DFT results

Cd3Zn2S3Te2 (space group Cm), (010) surface, 8.3 Å film by HISS → ionization potential (IP) 6.54 eV
HgCdMg$_{2}$Te$_{3}$Se (space group P1, no. 1) by r2SCAN → mean nearest-neighbour (NN) distance of selenium for a coordination number of 4 2.651 angstrom
manganese titanium fluoride (MnTiF$_{6}$) (space group R$\bar{3}$, no. 148), neutral F monovacancy, 32-atom simulation cell by GAM → theoretical maximum gap around the Fermi energy 1.619 eV, theoretical HOMO-LUMO energy gap ΔE$_{HL}$ 0.000 eV
calcium titanium palladium antimonide (Ca$_{2}$TiPd$_{3}$Sb$_{4}$) (space group P$\bar{4}$m2, no. 115), neutral Sb-on-Pd antisite defect (4-fold site), 30-atom simulation cell by PBEsol+DMFT → maximum PM-phase persistent d-shell moment 0.315 μB, max. instantaneous d moment 1.692 μB
magnesium molybdenum nitride (Mg$_{3}$MoN$_{4}$) (space group C2/m, no. 12), (110) surface plane, film thickness 11.2 Å by LDA (remark: doubtful: it includes the strain energy of another functional's geometry) → surface energy γ 1.92 J m-2
cobalt aluminum silicide (Co$_{3}$AlSi$_{5}$) (space group P$\bar{1}$, no. 2), neutral Al monovacancy, 36-atom simulation cell by HSE06 → density of electronic states g(E) within roughly 0.4 eV on either side of the Fermi level 0.350 states/eV per atom
niobium boride (Nb$_{3}$B$_{2}$) (space group P4/mbm, no. 127), substitutional Cu on the Nb site (12-fold site), 1/18 substitution by PBEsol → density of electronic states g(E) within roughly 0.4 eV on either side of the Fermi level 0.347 states/eV per atom
Zn4SSeTe2 (space group R3m), substitutional chlorine impurity at the selenium site (site 2 of 2), 1 in 6 by HSE06 → substitution energy E$_{sub}$ 1.50 eV
ScRhZn4 (space group F-43m), neutral Sc vacancy, 24-atom cell by HSE06 → theoretical HOMO-LUMO energy gap ΔE$_{HL}$ 0.000 eV
intermetallic Fe$_{5}$Co (space group P2/m, no. 10) by r2SCAN → v$_{L}$ (polycrystal) 6.066 km s⁻¹, polycrystalline shear wave velocity 3.139 km s⁻¹, elastic-constant Debye temperature T$_{D}$ 463.0 K
rubidium calcium nickel fluoride (Rb$_{2}$CaNiF$_{6}$) (space group Fm$\bar{3}$m, no. 225), substitutional Ga on the Ni site, 1/4 substitution by LDA → M$_{tot}$ per cell 5 μB, maximum site-projected spin moment 1.466 μB
FePd2Cu (space group I4/mmm) by PBEsol+SOC → density of electronic states g(E) within roughly 0.2 eV on either side of the Fermi level 0.490 states/eV per atom, maximum site-projected spin moment 3.141 μB, maximum absolute site-resolved orbital moment m$_{orb}$ 0.068 μB
intermetallic Ba$_{5}$ZnIn$_{2}$(010) (space group Pbam, no. 55), film thickness 14.1 Å by r2SCAN+SOC (remark: doubtful: it includes the strain energy of another functional's geometry) → surface energy γ 0.32 J m-2
gadolinium cobalt aluminum sulfide (Gd$_{3}$CoAlS$_{7}$) (space group P6$_{3}$, no. 173), neutral Co-on-Gd antisite defect, vs. pure elements, 24 atoms/cell by PBEsol → formation energy 5.58 eV
intermetallic Mg$_{2}$ZrFeRh$_{4}$ (space group P4/mmm, no. 123), substitutional Cd on the Mg site (site 2 of 2), 1/8 substitution by MACE-MPA-0 (machine-learned potential) → substitution energy E$_{sub}$ 0.71 eV
strontium bismuth sulfide (Sr$_{4}$Bi$_{2}$S) (space group I4/mmm, no. 139) by HSE06 → average volume per atom 37.9 A^3/atom